First-principles data

Task: estimate the HSE06 ΔSCF on r²SCAN geometries result for a nitrogen–nitrogen defect pair (Nᵢ–Nᵢ) in silicon (Si) (charge 0, atom: Si with 2 N at 1.73 to 1.76 Å and 3 Si at 2.31 to 2.48 Å, 1.7 Å from the defect) (remark: such values missed their lab check; one k-point can split like atoms by about 0.3 eV; the frozen core may make Si's shifts 10 to 20% too large; r2SCAN's shift here is within 25% of that measured for like bonds).
Answer: Si 2p binding energy shift with respect to the pristine bulk 0.88 eV

Q: What does scalar-relativistic r²SCAN give for an isolated pair of neutral O and Bi atoms (lowest electronic state found, spin-unrestricted)?
A: The spin-squared expectation value ⟨S²⟩ at 0.5 Å is 3.76, the spin-squared expectation value ⟨S²⟩ at 0.6 Å is 3.76, the spin-squared expectation value ⟨S²⟩ at 0.7 Å is 0.76, the spin-squared expectation value ⟨S²⟩ at 0.8 Å is 0.76, the spin-squared expectation value ⟨S²⟩ at 0.9 Å is 3.76 and the spin-squared expectation value ⟨S²⟩ at 1 Å is 3.76.

Task: estimate the PBEsol result for rutile TiO2 with 2 Al for Ti and 1 O vacancy in 8 formula units (lowest arrangement found, (101) film clamped to the lattice of SnO2, space group P1) (remark: not checked against measurements).
Answer: strain energy E_strain relative to the zero-stress cell 147.1 meV per formula unit, average in-plane normal stress (positive in tension) 11.6 GPa, in-plane epitaxial strain applied through basal lattice constant a (positive for tension) 4.86 % and c-parameter misfit strain imposed on the film plane (+ tensile, − compressive) 8.95 %

Task: estimate the r2SCAN result for Mo-site Co at the symmetric tilt grain boundary with (112) boundary plane and [11̄0] tilt axis in C11b MoSi₂ (area per solute atom of 0.82 nm²) (remark: not checked against measurements).
Answer: ΔE_seg for the lowest-energy segregation site, bulk MoSi₂ substitutional reference (negative = attractive) -0.57 eV

Q: What does DD-r²SCAN give for N on O's site next to a vacancy of O in InGaZnO4 (P2/m) (with its cations ordered, on the O site with 2 Ga + 2 Zn neighbours at a mean 2.03 Å and the O site with 3 In + 1 Zn neighbours at a mean 2.12 Å, net spin 0 μB at charge +3 and 1 μB at charge +2) (remark: one charge is never the lowest (negative U); a lower electronic state was found; the pair isn't bound at some charges; one vibration describes it poorly; such values missed their lab check)?
A: The dimensionless Huang–Rhys coupling constant S for the defect relaxing in charge state +3 from its charge +2 geometry is 75, the effective phonon energy at charge +3, +3/+2 configuration coordinate is 26 meV and the effective phonon energy at charge +2, +3/+2 configuration coordinate is 38 meV.

Q: What does RPBE on r²SCAN+rVV10 geometries give for a shorted capacitor of tetragonal (P4mm) BaTiO3 (001) between TiN(001) electrodes (16 cation planes thick, ending in TiO2 below and BaO above, rock-salt TiN strained to fit the film, abrupt single-domain model, at the bottom electrode) (remark: the same calculation in r2SCAN+rVV10 missed its lab check; the electrode is strained by up to 6.1%; carriers spilled into the film in r2SCAN+rVV10, so barriers and fields reflect a pinned band edge, not the interface; rough, as the potential in the film isn't linear; includes any change in the interface's bonding)?
A: The ΔΦB for electrons (P away from electrode − P toward electrode) is 0.04 eV.

Task: estimate the r2SCAN result for wurtzite-type GaN with magnesium substituted on 4.17% and zirconium on 4.17% of the cation sites (no applied stress, one SQS realization with cell contents Ga₄₄Mg₂Zr₂N₄₈) (remark: not checked against measurements).
Answer: square of the thickness-mode electromechanical coupling factor kt 2.2 %

Task: estimate the r²SCAN-D4//ωB97X-D3(BJ) result for the splitting of a free B₂Br₄ molecule into neutral BBr₂BBr and Br fragments (parent molecule: diboron tetrabromide) (remark: not checked against measurements).
Answer: D_0 3.80 eV

Task: estimate the harmonic transition-state theory on r²SCAN+rVV10//rev-vdW-DF2 result for Ta(NH₂)Br₅* dissociation to Ta(NH₂)Br₄* + Br* over ε-TaN(101̄1) with N termination (remark: the same calculation in rev-vdW-DF2 missed its lab check on barriers; no saddle, as the path falls straight to the products; a reactant or product has no intact minimum; further bonds break past the saddle).
Answer: base-10 logarithm of the forward reaction rate constant in s⁻¹ at 200 °C 12.2, base-10 logarithm of the forward reaction rate constant in s⁻¹ at 300 °C 12.2 and base-10 logarithm of the forward reaction rate constant in s⁻¹ at 400 °C 12.2

Task: estimate the ωB97M-V/SMD//B3LYP-D4 result for the Ge(SiH₃)F₂-H + HO₂⁻ reaction (Ge-H oxidation in water, cluster model of SiGe) (stepwise oxidative pathway, 1 M etchant, 3 added explicit waters) (remark: this method missed its lab check).
Answer: E_elec(RC) rel. to isolated reactants -41.3 kJ/mol, electronic energy change on forming the intermediate adduct from the isolated reactants -95.8 kJ/mol and ΔE_elec of the product complex vs. separated reactants -504.7 kJ/mol

Q: What does transition-state theory on optB88-vdW//r²SCAN+rVV10 give for the reaction HfCp(OMe)3 → C8H13HfO3* + H* (by C-H scission; HfCp(OMe)3 = (cyclopentadienyl)trimethoxohafnium) on bare Co(0001) (0.84 nm² cell, gas at 10 Pa) (remark: r2SCAN+rVV10 missed its lab check on sticking probabilities; crowded by its periodic images)?
A: The Arrhenius activation energy for reaction from the adsorbed state (250 °C) is 0.56 eV, the log10 of the rate constant from the adsorbed state in s⁻¹ at 250 °C is 7.6, the log10 kr (reverse reaction, kr in s⁻¹) at 250 °C is 5.8 and the log10 of the reactive sticking coefficient at 250 °C is 0.0.

Q: What does HSE06 on r²SCAN geometries give for an O atom (bonded to 3 In and 1 Ga at 2.07 to 2.20 Å) in amorphous In-Ga-Zn oxide (In:Ga:Zn = 4:1:1) (defect-free, quenched sample 2) (remark: such values missed their lab check; a learned potential made the glass)?
A: The electric quadrupole coupling constant C_Q of the O-17 nucleus is 2.16 MHz.

Q: What does r²SCAN on r²SCAN+rVV10 geometries give for an unsupported 6-cation-layer HfO₂ (001) slab cleaved from the monoclinic P21/c phase (with 2 adsorbed H₂O per face in a 26 Å² surface unit cell) (remark: not checked against measurements)?
A: The relative energy ΔE taking the bulk m-phase (P21/c) and isolated H₂O at 0 K as zero is -22.9 meV per cation.

Q: What does PBEsol give for Pca21-phase Hf₀.₅Zr₀.₅O₂ doped with 12.5% Y and 6.25% Ce (cation-site basis) and containing 3.12% compensating O vacancies (O-site basis) (σ = 0, Hf₁₃Zr₁₃Y₄Ce₂O₆₂ SQS (one configuration), monodomain, direction 1 = longest axis, direction 3 = +P defined from the fluorite structure) (remark: not checked against measurements; the polar phase is strongly distorted; a more distorted form of the stress-free polar phase is lower)?
A: The elastic tensor component C11 is 329 GPa, the elastic tensor component C22 is 388 GPa, the elastic tensor component C33 is 383 GPa, the elastic tensor component C23 is 137 GPa, the elastic tensor component C13 is 115 GPa and the elastic tensor component C12 is 128 GPa.

Task: estimate the HISS result for an O vacancy with added H near the interface of orthorhombic Hf0.5Zr0.5O2(100) on amorphous SiO2 (0.7 Å from interface 1, on the orthorhombic Hf₀.₅Zr₀.₅O₂ side) (remark: one site in one model; the passivant doesn't stay bonded at the defect; includes a wider rearrangement of the stack; its depth differs with its charge; not checked against measurements).
Answer: binding energy (positive if bound) relative to a free H atom (Fermi level at the VBM of orthorhombic Hf0.5Zr0.5O2) 6.87 eV and binding energy (positive if bound) relative to a free H atom (Fermi level at mid-gap of orthorhombic Hf0.5Zr0.5O2) 3.65 eV

Task: estimate the ωB97M-V//ωB97X-D3(BJ) result for gaseous SnF4(CO) (name: carbonyltetrafluorotin).
Answer: Sn 5s character of the added electron's orbital in the dissociated anion 43 %, F 2p character of the added electron's orbital in the dissociated anion 33 %, Sn 5p character of the added electron's orbital in the dissociated anion 18 %, fraction of the fragmented anion's excess-electron orbital lying outside the occupied free-atom shells 5 % and RMS radius of the excess-electron orbital in the fragmented anion 1.8 angstrom

Task: estimate the HSE06 (partly with r²SCAN force constants) + T-matrix and Boltzmann transport result for a silver-for-silicon substitution (Ag_Si) in 4H-silicon carbide (4H polytype, 1×10²⁰ cm⁻³ neutral defects on hexagonal Si sites, 3 unpaired electrons each) (remark: the same calculation in r2SCAN missed its lab check; leaves out scattering by the defect's spin or reorientation; from a small supercell, whose images affect the defect strongly).
Answer: mean rate of pure mass-difference scattering of phonons by defects at 2 THz 0.72 ns⁻¹, mean rate of pure mass-difference scattering of phonons by defects at 3 THz 5.3 ns⁻¹, mean rate of pure mass-difference scattering of phonons by defects at 4 THz 33 ns⁻¹, mean rate of pure mass-difference scattering of phonons by defects at 6 THz 360 ns⁻¹, mean rate of pure mass-difference scattering of phonons by defects at 8 THz 85 ns⁻¹ and mean rate of pure mass-difference scattering of phonons by defects at 12 THz 64 ns⁻¹

Task: estimate the B2GP-PLYP-D3(BJ)//ωB97X-D3(BJ) result for H-atom loss on electron ionization of gaseous BiH₂ (products: BiH⁺ + H + 2 e⁻) (remark: not checked against measurements).
Answer: thermodynamic threshold energy at 0 K 10.07 eV

Q: What does r²SCAN+rVV10 give for benzotriazole adsorbed on amorphous Al2O3 with 7.2 OH per nm² (coverage 0.90 per nm², intact) (remark: one small patch, and a learned potential made the glass; the surface is metastable, as it has a lower form)?
A: The net Bader charge of the adsorbate is -0.04 e and the vacuum energy level shift on adsorption is -0.87 eV.

Q: What does PBE0-D3(BJ) on r²SCAN+rVV10 geometries give for one CH4 molecule in a-SiCN:H with 39 at.% H (modeled as Si₃₆N₂₂C₂₈H₅₄) (deepest energy well in a single cell, centered 2.88 Å from the closest atom of the undisturbed matrix, with a closest H–H contact of 2.37 Å) (remark: not checked against measurements; the glass is a bond-switching model)?
A: The gas insertion energy E_ins (w.r.t. the free gas, negative for binding) is -0.39 eV.

Q: What does RPBE give for V–vacancy pair on the Al sublattice in vanadium trialuminide (Al₃V) (I4/mmm) (D0₂₂ phase) (remark: not checked against measurements; uses lower magnetic states in which it wasn't relaxed)?
A: The pairing energy (Al vacancy and V on Al's site, energy cost of separating the pair) is 0.26 eV.

Q: What does r²SCAN+rVV10 give for the etch step (*N)3Si(OH) + H2O(g) → (*N)2Si(OH)2 + *NH (H2O breaking the Si-N back bond, with a neighbouring group of the surface as the proton's relay) on a-Si₃N₄ with 4.3 NH₂/nm² and 4.3 NH/nm² (site: Si, initial bonds: O 1.65 Å, N 1.74 Å, N 1.75 Å, N 1.77 Å, bond broken: 1.75 Å, cell area: 1.16 nm²) (remark: its edge-sharing tetrahedra may be unusually reactive; one patch of a glass that a learned potential made; one site of one small amorphous model; the surface is metastable, as it has a lower form)?
A: The ΔE_ZPE for forming the product from the separated reactants is 0.11 eV.

Task: estimate the PBE0-D3(BJ) result for the gas-phase reaction Ti(OMe)4(CO) → Ti(OMe)4 + CO (remark: a ligand is only loosely held).
Answer: Ti-C bond distance to the departing ligand in the reactant complex 3.525 angstrom, total Wiberg-Mayer bond index to the leaving ligand 0.02, Bader charge of the leaving ligand in the reactant 0.00 e and non-ZPE-corrected dissociation energy to fragments in their unrelaxed geometries 12 kJ/mol

Task: estimate the r²SCAN + Boltzmann transport with a constant mean free path result for A15 Mo₃Ga (crystal structure from r2SCAN) (remark: this method missed its lab check).
Answer: 1/(e·abs(mean RH)) at 295 K 3.01 ×10²² cm⁻³ and Hall mobility μH at 295 K per nanometer of mean free path 1.56 cm²/Vs